HISS gives WPt5Cu4 (P4/mmm, no. 123) a density of states within about 0.2 eV of the Fermi level of 0.381 states/eV per atom.

HISS predicts that the (1 0 0) surface of Rh3Pt7 (C2/m, no. 12) (thickness t = 20.6 Å) has a density of states within about 0.2 eV of the Fermi level of 0.973 states/eV per atom.

TASK predicts that Rh2NiAl4 (R-3m, no. 166) has a density of states within about 0.2 eV of the Fermi level of 0.246 states/eV per atom.

SCAN+rVV10 gives the (100) surface of Ta4Cr (I4/m) (3.6 Å film) a density of states within about 0.2 eV of the Fermi level of 1.014 states/eV per atom, a spin polarisation near the Fermi level of -9.46 % and a largest spin moment on one atom of 3.847 μB.

r²SCAN+SOC gives the (001) surface of MgYRh (Pnma) (12.7 Å film) a density of states within about 0.2 eV of the Fermi level of 0.512 states/eV per atom.

r²SCAN predicts that the (0 1 0) surface of Ag5In2Sn2 (P-1, no. 2) (thickness t = 15.2 Å) has a density of states within about 0.2 eV of the Fermi level of 0.306 states/eV per atom.

HSE gives Mn2Fe3Co2 (C2/m, no. 12) a density of states within about 0.2 eV of the Fermi level of 0.369 states/eV per atom, a spin polarisation near the Fermi level of -39.55 % and a largest spin moment on one atom of 3.784 μB.

r²SCAN-L predicts that Hf5Zr2N2 (C2/m, no. 12) has a density of states within about 0.2 eV of the Fermi level of 0.886 states/eV per atom.

GGA-PBEsol gives the (11-20) surface of LaYAsSb (R3m, no. 160) (thickness t = 8.6 Å) a density of states within about 0.2 eV of the Fermi level of 0.236 states/eV per atom.

r²SCAN predicts that the (1 1 0) surface of TaNi2Al (Fm-3m, no. 225) (thickness t = 12.6 Å) has a density of states within about 0.2 eV of the Fermi level of 0.602 states/eV per atom.

GGA-PBEsol predicts that the (1 0 1) surface of Ti4NbGa3 (I4/mcm, no. 140) (thickness t = 9.0 Å) has a density of states within about 0.2 eV of the Fermi level of 1.157 states/eV per atom, a spin polarisation near the Fermi level of -2.56 % and a largest spin moment on one atom of 0.652 μB.

r²SCAN predicts that the (10-10) surface of Sc3As2S (P-3m1, no. 164) (thickness t = 9.8 Å) has a density of states within about 0.2 eV of the Fermi level of 0.707 states/eV per atom.

GGA-PBEsol gives Pd3Au (I4/mmm, no. 139) a density of states within about 0.2 eV of the Fermi level of 1.617 states/eV per atom and a mean Fermi velocity of 2.411 10⁵ m/s.

r²SCAN predicts that the (11-20) surface of Nb3V4Sn2 (P-3m1) (4.5 Å film) has a density of states within about 0.2 eV of the Fermi level of 1.102 states/eV per atom.

HSE gives the (0 1 0) surface of Y6P5As (C2/m, no. 12) (thickness t = 6.0 Å) a density of states within about 0.2 eV of the Fermi level of 0.232 states/eV per atom.

HSE gives the (110) surface of TiPdCuIn (F-43m) (11.1 Å film) a density of states within about 0.2 eV of the Fermi level of 0.423 states/eV per atom.